(100) face of bare copper, ordered monolayer of C6H6O (R-OH → RO* + ½ H2, R = phenyl), 3.94 molecules per nm², 2 per cell / r2SCAN+rVV10 on rev-vdW-DF2 geometries (remark: not checked against measurements) / reaction energy per molecule (from the uncoated surface and the gas, negative if favourable) -1.09 eV / work function of the uncoated surface 4.66 eV
amorphous Ga2O3, O atom (bonded to 3 Ga; 3.19 Å from the defect) at interstitial H (charge +1; as a hydroxyl; nearest metals Ga at 2.4 Å, Ga at 2.5 Å, Ga at 2.7 Å, Ga at 3.0 Å and Ga at 3.5 Å) / LAK on r2SCAN geometries (remark: such values missed their lab check; a learned potential made the glass; includes a lasting rearrangement of the glass) / quadrupole coupling C_Q of ¹⁷O 5.46 MHz
gaseous CoCl2(tmeda), name: dichloro(tetramethylethylenediamine)cobalt / binary-encounter-Bethe (BEB) theory on G0W0 levels//ωB97X-D3(BJ) (remark: not checked against measurements) / total electron-impact ionization cross section at 10 eV 0.206 Å² / total electron-impact ionization cross section at 12 eV 1.58 Å² / total electron-impact ionization cross section at 15 eV 4.56 Å² / total electron-impact ionization cross section at 20 eV 11.0 Å² / total electron-impact ionization cross section at 30 eV 20.9 Å² / total electron-impact ionization cross section at 50 eV 29.5 Å²
bare monoclinic HfO2(-111), Ta atom (bonded to 5 N, and to O of the surface) of intact adsorbed Ta(NMe2)5, coverage 0.76 per nm² / PBEsol ΔSCF on r2SCAN+rVV10 geometries (remark: not checked against measurements; partly dissociated, with a bond stretched by over 18%; less sure for a transition metal in a compound) / core-level Ta 4f7/2 binding-energy shift (relative to Ta bonded to 5 N in gaseous Ta(NMe2)5) 0.96 eV
YAG (Al5Y3O12), B interstitial / G0W0 from r2SCAN + r2SCAN relaxation energies (remark: a lower state may be missing; a charge may not be stable; the carriers may be the host's own; the host's gap may be too narrow; not converged with the cell's size; not checked against measurements) / transition level above valence band (-2/-3) 6.62 eV
isolated Pt adatom on Au(111) under 3% biaxial compressive strain / r2SCAN+rVV10 / distance to the nearest Au atom (at the easiest hop's saddle) 2.59 Å / height above the clean surface's outermost atom (at the easiest hop's saddle) 1.89 Å / Bader charge (at the easiest hop's saddle) -0.13 e / magnitude of its Hirshfeld spin moment (at the easiest hop's saddle) 0.00 μB
reaction Si3H8* → SiH3SiH2* + SiH3* on Si-terminated MnP-type RhSi(011) (axes b < a < c) precovered with 4.4 CH2CHCH2 per nm², 1.58 nm² cell / RPBE//rev-vdW-DF2 (remark: the layer rearranges into a higher form than its reference, and a lower one may exist; no saddle, and the path may rise further) / energy of the proposed path's top above the separately adsorbed products 2.79 eV
Si(111):H (1 H per top Si), etch step (*Si)3Si• + C2F6(g) → (*Si)3SiF + CF3(CF2)(g) (the dangling bond taking F from C2F6), 1.15 nm² cell / r2SCAN+rVV10 / Si-F distance at the transition state (a bond that the reaction forms) 2.08 Å / F-C distance at the transition state (a bond that the reaction breaks) 1.68 Å / lower bound on the transition state's imaginary frequency 680 cm-1
pristine (10-10)-oriented slab of wurtzite-phase ZnO, surface Zn atom (bonded to 3 O, and to C of the adsorbate; 0.3 Å above the adsorbate-free surface's top heavy atom) beside the adsorbed product of the step GaMe3 → GaMe2* + Me*, coverage 0.75 per nm² / PBEsol ΔSCF on r2SCAN+rVV10 geometries (remark: its lab check passed, but had no case like this; its calibration, in a metal, may not carry over; the product may have lower forms) / core-level Zn 2p3/2 binding energy (from the vacuum level of the adsorbate-free surface, calibrated to one measured line) 1025.84 eV
2H-AlN, Zr–vacancy complex (Zr_{Al}–V_{Al}), charge +1, spin 3/2, about Cs symmetry / r2SCAN on HSE06 geometries (remark: the ground state is unsure) / net spin on all the Al atoms 0.01 electrons / net spin on all the N atoms 2.99 electrons / net spin on all the Zr atoms -0.01 electrons
4H-SiC(000-1) with one H on each top C atom, after adsorbing 4.1 HCl per nm², removal of one surface atom as SiCl3(g), 0.98 nm² cell / r2SCAN+rVV10 (remark: not checked against measurements; a rebuilt layer, which a real surface needn't reach; an upper bound; on the hexagonally stacked one of this polytype's two terraces) / removal energy (at the easiest site found, with any ligands taken from the surface) 3.52 eV
amorphous ternary oxide containing gallium and zinc in a mole ratio of 2 to 1, O atom (bonded to 3 Ga; 3.51 Å from the defect) at an O vacancy (charge 0; the missing O was bonded to 3 Ga; nearest metals Ga at 1.4 Å, Ga at 2.2 Å, Ga at 2.8 Å, Zn at 3.3 Å and Ga at 3.3 Å) / r2SCAN meta-GGA (remark: such values missed their lab check; a learned potential made the glass) / quadrupole coupling C_Q of ¹⁷O 6.10 MHz / field-gradient asymmetry η 0.58
Hf(NH3)Cl2* → Hf(NH3)Cl* + Cl* on Hf/N-terminated HfN(100) / harmonic transition-state theory on rev-vdW-DF2 (remark: this method missed its lab check on barriers; a lower minimum than the products' lies just after the saddle) / log10 of the backward rate constant in s⁻¹ (300 °C, per site at unit coverages) 11.1
TiN(111)–orthorhombic Hf0.5Zr0.5O2–TiN(111) sandwich structure with its oxygen content raised by 5.6 atoms/nm², Ti atom (bonded to 2 N at 2.07 Å, 3 O at 2.07 to 2.29 Å and 1 F at 2.22 Å; bonded to the added F; in the electrode's outer plane that the polarization points towards) at F on N's site (1.0 Å into the electrode from the electrode's outer plane that the polarization points towards) in a stack / PBEsol ΔSCF on r2SCAN geometries (remark: atoms' shifts narrowly missed their lab check; one small model of the interface; the oxide has a head-to-head domain wall) / core-level Ti 2p binding-energy shift (relative to the same atom without the defect) -0.25 eV / initial-state part of the Ti 2p shift (relative to the same atom without the defect) -0.20 eV / final-state (screening) part of the Ti 2p shift (relative to the same atom without the defect) -0.05 eV
antipolar Pbca-ZrO2 with 12.5% of the host cations replaced by europium and 3.12% of the oxygen sites left vacant to compensate, stress-free, one quasi-random Zr28Eu4O62 cell / r2SCAN+rVV10 / volume per cation site 34.59 Å³
the reactant complex of the gas-phase protolysis Nb(CH3)3Cl2 + N2H4 → Nb(NH2NH)(CH3)2Cl2 + CH4, singlet / PW6B95-D3(BJ)//ωB97X-D3(BJ) (remark: not checked against measurements) / enthalpy at 298 K relative to the separated reactants -59.7 kJ/mol